the gas-phase ion-pair formation e⁻ + Sb(SiH3)3 → Sb(SiH3)2⁻ + SiH3⁺ + e⁻ | PBE0-D3(BJ)//ωB97X-D3(BJ) (remark: not checked against measurements) | minimum energy thermochemically required for the reaction at 0 K: 8.73 eV
reaction CCl$_{2}$I$_{2}$(g) + e⁻ → CCl$_{2}$I(g) + I⁻(g) | CCSD(T)//ωB97X-D3(BJ) (remark: not checked against measurements) | minimum energy thermochemically required for the reaction at 0 K: -1.33 eV
ion-pair process e⁻ + C$_{3}$F$_{3}$ → [CF$_{2}$C]⁻ + [CF]⁺ + e⁻ (gas phase), parent molecule: trifluoropropargyl radical | B2GP-PLYP-D3(BJ)//ωB97X-D3(BJ) (remark: not checked against measurements) | minimum energy thermochemically required for the reaction at 0 K: 12.24 eV
CFClBr⁺ + Cl + 2e⁻ channel in electron ionization of gaseous CFCl$_{2}$Br | B2GP-PLYP-D3(BJ)//ωB97X-D3(BJ) (remark: this method's mean absolute error is over its lab check's limit) | minimum energy thermochemically required for the reaction at 0 K: 11.15 eV
reaction SiCl$_{2}$I$_{2}$(g) + e⁻ → SiCl$_{2}$I(g) + I⁻(g) | ωB97M-V//ωB97X-D3(BJ) (remark: not checked against measurements) | minimum energy thermochemically required for the reaction at 0 K: 0.04 eV
gas-phase dissociative ionization e⁻ + pyridazine → C4H3N2⁺ (SMILES [c]1ccnnc1) + H + 2 e⁻ | ωB97M-V//ωB97X-D3(BJ) (remark: spin-contaminated) | minimum energy thermochemically required for the reaction at 0 K: 13.29 eV
the gas-phase ion-pair formation e⁻ + GeCl(OH) → GeCl⁺ + OH⁻ + e⁻ | ωB97M-V//ωB97X-D3(BJ) (remark: not checked against measurements) | minimum energy thermochemically required for the reaction at 0 K: 10.04 eV
gas-phase dissociative electron attachment e⁻ + Ta(NtBu)(OH)3 → Ta(OH)3 + NtBu⁻ | B2GP-PLYP-D3(BJ)//ωB97X-D3(BJ) (remark: not checked against measurements) | minimum energy thermochemically required for the reaction at 0 K: 5.89 eV
gas-phase dissociative electron attachment e⁻ + ZnMe2(PH3) → ZnMe(PH3)⁻ (as loosely held pieces) + CH3 | PBE0-D3(BJ)//ωB97X-D3(BJ) (remark: not checked against measurements) | minimum energy thermochemically required for the reaction at 0 K: 2.23 eV
I-loss channel forming BeI⁻ in DEA to gaseous BeI$_{2}$ | PBE0-D3(BJ)//ωB97X-D3(BJ) (remark: not checked against measurements) | minimum energy thermochemically required for the reaction at 0 K: 2.66 eV
gas-phase dissociative ionization e⁻ + WF5(NHtBu) → WF5 + NHtBu⁺ (rearranged) + 2 e⁻ | PBE0-D3(BJ)//ωB97X-D3(BJ) (remark: not checked against measurements) | minimum energy thermochemically required for the reaction at 0 K: 8.17 eV
the gas-phase dissociative electron attachment e⁻ + ZrCl4(OMe2) → ZrCl4⁻ + Me2O | r²SCAN-D4//ωB97X-D3(BJ) (remark: not checked against measurements) | minimum energy thermochemically required for the reaction at 0 K: -0.82 eV